Crystal, Symmetry, Case, Method, Band gap of the HSE06 run from which G0W0 starts [eV]
rutile-type NiF2, -, start: HSE06, DFT (HSE06), 5.92
cubic spinel CoFe2O4, -, start: HSE06, DFT (HSE06), 1.67
KCdCrO3, P3m1, start: HSE06, DFT (HSE06), 3.20
AgCoF3, P21/m, start: HSE06, DFT (HSE06), 2.97
AgMnF3, Cmcm, start: HSE06, DFT (HSE06), 2.69
SrCrHO2, P4/mmm, -, DFT (HSE06), 2.71
NiMn2O4, Imma, start: HSE06, DFT (HSE06), 1.37
MnF, R-3m, start: HSE06, DFT (HSE06), 1.81
Zn2FeO3, I-4m2, start: HSE06, DFT (HSE06), 0.81
FeVO3, R-3, start: HSE06, DFT (HSE06), 1.65
BeMnF4, I41/a, start: HSE06, DFT (HSE06), 6.49
MnGeO4, I4_1md, start: HSE06, DFT (HSE06), 2.49
wurtzite MnO, -, start: HSE06, DFT (HSE06), 1.95
LiV3O6, P1, -, DFT (HSE06), 1.88
CrO(OH), R3m, -, DFT (HSE06), 4.85
CrF2, Immm, start: HSE06, DFT (HSE06), 4.30
Mn2FeO3, C2/m, start: HSE06, DFT (HSE06), 2.15
KMn2O(BO3), C2, start: HSE06, DFT (HSE06), 3.44
CrAsO4, I41md, start: HSE06, DFT (HSE06), 2.11
CdFeF4, I4/mcm, start: HSE06, DFT (HSE06), 2.47
pyrolusite (MnO2), -, -, DFT (HSE06), 1.78
CoF2, Fm-3m, -, DFT (HSE06), 5.63
GaCrF6, R-3, -, DFT (HSE06), 5.31
Cd2Ni3O5, R-3m, start: HSE06, DFT (HSE06), 1.81